DFT results

[r2SCAN+rVV10] wurtzite GaN with Sc on 16.7% of the cation sites, with the dopants filling adjacent basal planes in turn, stress-free, Ga40Sc8N48 cell, lowest unconstrained path found for polarization reversal in 48 formula units (remark: not checked against measurements): switching barrier Eb = 98.2 meV per formula unit
[r2SCAN+rVV10] aluminum-doped ZrO2 in the polar Pca2_1 phase, Al on 6.25% of cation sites with compensating V_O on 1.56% of O sites, (001) layer, -1% biaxial strain, one quasi-random Zr30Al2O63 structure, lowest polarization-inversion path found with no constraint on the path, 32 formula units (remark: not checked against measurements): switching barrier Eb = 41.7 meV per formula unit
[LDA] polar orthorhombic (Pca21) ZrO2 with La on 3.12% of the cation sites and Ta on 3.12% of the cation sites, stress-free, one quasi-random Zr30LaTaO64 cell, uniform polarization reversal with oxygen crossing the cation planes, through Pbcm (remark: not checked against measurements): switching barrier Eb = 127.8 meV per formula unit, energy of the switched state relative to the initial state, with the dopant sites unchanged = -0.2 meV per formula unit, Ps along c (ΔP/2) = 66.5 μC/cm²
[r2SCAN+rVV10] gadolinium-doped ZrO2 in the polar Pca2_1 phase, Gd on 6.25% of cation sites with compensating V_O on 1.56% of O sites, (111) layer, +2% biaxial strain, one quasi-random Zr30Gd2O63 structure, lowest polarization-inversion path found with no constraint on the path, 32 formula units (remark: not checked against measurements): switching barrier Eb = 3.1 meV per formula unit
[r²SCAN] wurtzite Al0.75Sc0.25N co-doped with Hf on 8.33% of cation sites and C on 8.33% of anion sites, fully relaxed, one Al32Sc12Hf4C4N44 SQS, uniform switching through the layered hexagonal (P6_3/mmc) structure (remark: not checked against measurements): switching barrier Eb = 106.8 meV per formula unit, energy of the switched state relative to the initial state, with the dopant sites unchanged = 19.5 meV per formula unit, Ps along c (ΔP/2) = 103.7 μC/cm²
[LDA] lanthanum- and scandium-doped Pca2_1 HfO2 with the two dopants on 6.25% and 6.25% of the cation sites respectively and 3.12% of the O sites vacant for charge compensation, no applied stress, Hf28La2Sc2O62 quasirandom supercell (one configuration), homogeneous reversal via polar-spacer layer interchange (remark: not checked against measurements): switching barrier Eb = 53.2 meV per formula unit, energy of the switched state relative to the initial state, with the dopant sites unchanged = 23.8 meV per formula unit, Ps along c (ΔP/2) = 46.2 μC/cm²
[LDA] calcium-doped Hf0.5Zr0.5O2 in the polar Pca2_1 phase, Ca on 3.12% of cation sites with compensating V_O on 1.56% of O sites, (111)-oriented film at +2% epitaxial strain, biaxial, one Zr16Hf15CaO63 special quasirandom structure, uniform switching through the t-phase (remark: not checked against measurements; the tetragonal structure is no minimum here, so the path may pass by others): switching barrier Eb = 26.3 meV per formula unit, energy of the switched state relative to the initial state, with the dopant sites unchanged = 8.0 meV per formula unit, Ps along c (ΔP/2) = 46.0 μC/cm²
[r²SCAN] wurtzite AlN with Mg on 8.33% of the cation sites and Zr on 8.33% of the cation sites, stress-free, one quasi-random Al40Mg4Zr4N48 cell, uniform polarization reversal through the layered hexagonal structure (remark: not checked against measurements): switching barrier Eb = 162.2 meV per formula unit, energy of the switched state relative to the initial state, with the dopant sites unchanged = 3.4 meV per formula unit, Ps along c (ΔP/2) = 123.5 μC/cm²
[r²SCAN] polar orthorhombic (Pca21) Hf0.5Zr0.5O2 with La on 6.25% of the cation sites and compensating vacancies on 1.56% of the O sites, (001) film at -3% biaxial strain, one quasi-random Hf15Zr15La2O63 cell, uniform polarization reversal with the polar and spacer layers swapping roles (remark: not checked against measurements): switching barrier Eb = 69.0 meV per formula unit, energy of the switched state relative to the initial state, with the dopant sites unchanged = 46.5 meV per formula unit, Ps along c (ΔP/2) = 57.4 μC/cm²
[r²SCAN] B-doped wurtzite GaN with B on 6.25% of cation sites, fully relaxed, one Ga45B3N48 SQS, lowest unconstrained polarization switching pathway found for 48 f.u. (remark: not checked against measurements): switching barrier Eb = 113.4 meV per formula unit
[LDA] In-doped wurtzite GaN with In on 50% of cation sites, fully relaxed, one Ga24In24N48 SQS, uniform switching through the layered hexagonal (P6_3/mmc) structure (remark: not checked against measurements): switching barrier Eb = 379.1 meV per formula unit, energy of the switched state relative to the initial state, with the dopant sites unchanged = 0.6 meV per formula unit, Ps along c (ΔP/2) = 121.5 μC/cm²
[HSE06 on r2SCAN+rVV10 geometries] calcium-doped HfO2 in the polar Pca2_1 phase, Ca on 3.12% of cation sites with compensating V_O on 1.56% of O sites, (111)-oriented film at +1% epitaxial strain, biaxial, one Hf31CaO63 special quasirandom structure, uniform switching through the t-phase (remark: not checked against measurements; the tetragonal structure is no minimum here, so the path may pass by others): switching barrier Eb = 60.2 meV per formula unit
[LDA] polar orthorhombic (Pca21) HfO2 with Ti on 6.25% of the cation sites, (001)-oriented film at -2% epitaxial strain, biaxial, one Hf30Ti2O64 special quasirandom structure, uniform switching through the t-phase (remark: not checked against measurements): switching barrier Eb = 84.9 meV per formula unit, energy of the switched state relative to the initial state, with the dopant sites unchanged = 2.0 meV per formula unit, Ps along c (ΔP/2) = 63.6 μC/cm²
[HSE06 on r2SCAN+rVV10 geometries] polar Pca2₁ phase of ZrO2 with 6.25 cat.% Gd and 6.25 cat.% Nb, fully relaxed, one Zr28Gd2Nb2O64 SQS, lowest unconstrained polarization switching pathway found for 32 f.u. (remark: not checked against measurements): switching barrier Eb = 22.6 meV per formula unit
[HSE06 on r2SCAN+rVV10 geometries] Mg-doped wurtzite ZnO with Mg on 66.7% of cation sites, (0001) layer, -1% biaxial strain, one quasi-random Mg32Zn16O48 structure, lowest polarization-inversion path found with no constraint on the path, 48 formula units (remark: not checked against measurements): switching barrier Eb = 56.9 meV per formula unit
[LDA] polar orthorhombic (Pca21) ZrO2 with Sr on 3.12% of the cation sites and compensating vacancies on 1.56% of the O sites, (001) film at -3% biaxial strain, one quasi-random Zr31SrO63 cell, uniform polarization reversal with the polar and spacer layers swapping roles (remark: not checked against measurements): switching barrier Eb = 46.0 meV per formula unit, energy of the switched state relative to the initial state, with the dopant sites unchanged = 30.1 meV per formula unit, Ps along c (ΔP/2) = 58.7 μC/cm²
[r²SCAN] Zn and Si co-doped wurtzite AlN (8.33% and 8.33% of cation sites, respectively), (0001) epitaxial film, biaxial strain of +3%, alloy modelled by one Al40Zn4Si4N48 SQS, spatially uniform P reversal passing through hexagonal BN-like layers (remark: not checked against measurements): switching barrier Eb = 257.2 meV per formula unit, energy of the switched state relative to the initial state, with the dopant sites unchanged = 0.9 meV per formula unit, Ps along c (ΔP/2) = 122.9 μC/cm²
[PBEsol] polar Pca2₁ phase of ZrO2 with 12.5 cat.% Gd and 12.5 cat.% Ta, unstressed, one Zr24Gd4Ta4O64 SQS, uniform polarization inversion, polar → tetragonal → reversed polar (remark: not checked against measurements): switching barrier Eb = 27.4 meV per formula unit, energy of the switched state relative to the initial state, with the dopant sites unchanged = -2.4 meV per formula unit, Ps along c (ΔP/2) = 52.7 μC/cm²
[r2SCAN+rVV10] magnesium-doped ZrO2 in the polar Pca2_1 phase, Mg on 3.12% of cation sites with compensating V_O on 1.56% of O sites, (111) layer, -3% biaxial strain, one quasi-random Zr31MgO63 structure, lowest polarization-inversion path found with no constraint on the path, 32 formula units (remark: not checked against measurements; the path passes a structure below both polar states): switching barrier Eb = 18.9 meV per formula unit
[r2SCAN+rVV10] HfO2 in space group Pca2₁ (No. 29), (001) thin film, +1% biaxial misfit strain, collective polarization reversal with the roles of the polar and spacer layers interchanged (remark: not checked against measurements; the band's highest image may be no saddle): switching barrier Eb = 88.6 meV per formula unit
[r²SCAN] Hf0.5Zr0.5O2 in space group Pca2₁ (No. 29), +3% biaxially strained (111) film, disorder represented by a single Hf16Zr16O64 SQS, concerted polarization flip via Pbcm as the oxygens pass between cations from one side of their plane to the other (remark: not checked against measurements): switching barrier Eb = 189.8 meV per formula unit, Ps along c (ΔP/2) = 77.0 μC/cm²
[r²SCAN] Ga-doped wurtzite Al0.83Sc0.17N with Ga on 16.7% of cation sites, fully relaxed, one Al32Sc8Ga8N48 SQS, uniform switching through the layered hexagonal (P6_3/mmc) structure (remark: not checked against measurements): switching barrier Eb = 214.8 meV per formula unit, energy of the switched state relative to the initial state, with the dopant sites unchanged = 2.3 meV per formula unit
[LDA] zinc-doped Hf0.5Zr0.5O2 in the polar Pca2_1 phase, Zn on 6.25% of cation sites with compensating V_O on 3.12% of O sites, unstressed, one Hf15Zr15Zn2O62 SQS, uniform polarization inversion, polar → tetragonal → reversed polar (remark: not checked against measurements): switching barrier Eb = 29.0 meV per formula unit, energy of the switched state relative to the initial state, with the dopant sites unchanged = 6.2 meV per formula unit, Ps along c (ΔP/2) = 47.6 μC/cm²
[HSE06 on r2SCAN+rVV10 geometries] polar orthorhombic (Pca21) Hf0.5Zr0.5O2 with Y on 6.25% of the cation sites, compensating vacancies on 1.56% of the O sites and uncompensated vacancies on 3.12% of the O sites, stress-free, one quasi-random Hf15Zr15Y2O61 cell, lowest unconstrained path found for polarization reversal in 32 formula units (remark: not checked against measurements; the saddle is unconfirmed; its saddle is one of uniform reversal; a path that begins at a vacancy wasn't tried): switching barrier Eb = 37.5 meV per formula unit
[LDA] Ga-doped wurtzite Al0.67Sc0.33N with Ga on 8.33% of cation sites, (0001) layer, +2% biaxial strain, one quasi-random Al28Sc16Ga4N48 structure, lowest polarization-inversion path found with no constraint on the path, 48 formula units (remark: not checked against measurements): switching barrier Eb = 53.0 meV per formula unit
[r²SCAN] Ca and Zr co-doped wurtzite GaN (8.33% and 8.33% of cation sites, respectively), fully relaxed, one Ga40Ca4Zr4N48 SQS, uniform switching through the layered hexagonal (P6_3/mmc) structure (remark: not checked against measurements): switching barrier Eb = 348.3 meV per formula unit, energy of the switched state relative to the initial state, with the dopant sites unchanged = 13.1 meV per formula unit, Ps along c (ΔP/2) = 122.6 μC/cm²
[HSE06 on r2SCAN+rVV10 geometries] wurtzite ZnO with Li on 8.33% of the cation sites and Ga on 8.33% of the cation sites, stress-free, one quasi-random Zn40Li4Ga4O48 cell, uniform polarization reversal through the layered hexagonal structure (remark: not checked against measurements): switching barrier Eb = 92.6 meV per formula unit
[r²SCAN] polar o-ZrO2 co-doped with cation-site Nb (12.5%) and anion-site N (6.25%), no applied stress, one quasirandom Zr28Nb4O60N4 supercell, single-domain homogeneous reversal, Pbcm-mediated, O crossing from one side of the cation planes to the other (remark: not checked against measurements): switching barrier Eb = 122.8 meV per formula unit, energy of the switched state relative to the initial state, with the dopant sites unchanged = 6.9 meV per formula unit, Ps along c (ΔP/2) = 67.6 μC/cm²
[r2SCAN+rVV10] polar Pca2₁ phase of Hf0.5Zr0.5O2 with 6.25 cat.% Ca and 6.25 cat.% W, unstressed, one Hf14Zr14Ca2W2O64 SQS, uniform polarization inversion, polar → tetragonal → reversed polar (remark: not checked against measurements): switching barrier Eb = 35.1 meV per formula unit, energy of the switched state relative to the initial state, with the dopant sites unchanged = -9.2 meV per formula unit, Ps along c (ΔP/2) = 52.7 μC/cm²
[r²SCAN] aluminum- and germanium-doped Pca2_1 ZrO2 with the two dopants on 6.25% and 3.12% of the cation sites respectively and 1.56% of the O sites vacant for charge compensation, fully relaxed, one Zr29Al2GeO63 SQS, lowest unconstrained polarization switching pathway found for 32 f.u. (remark: not checked against measurements; the polar phase is strongly distorted; may be too low): switching barrier Eb = 82.9 meV per formula unit
[HSE06 on r2SCAN+rVV10 geometries] polar o-HfO2 with 6.25% of the cations replaced by Al, placed by filling adjacent cation planes normal to its b axis in turn, and 1.56% of the O sites vacant for compensation, Hf30Al2O63 cell at zero stress, most favorable ferroelectric switching path found without constraints in 32 formula units (remark: not checked against measurements): switching barrier Eb = 18.3 meV per formula unit
[PBEsol] Lu-doped wurtzite Al0.75Sc0.25N with Lu on 4.17% of cation sites, fully relaxed, one Al34Sc12Lu2N48 SQS, uniform switching through the layered hexagonal (P6_3/mmc) structure (remark: not checked against measurements): switching barrier Eb = 86.3 meV per formula unit, energy of the switched state relative to the initial state, with the dopant sites unchanged = 5.8 meV per formula unit, Ps along c (ΔP/2) = 112.6 μC/cm²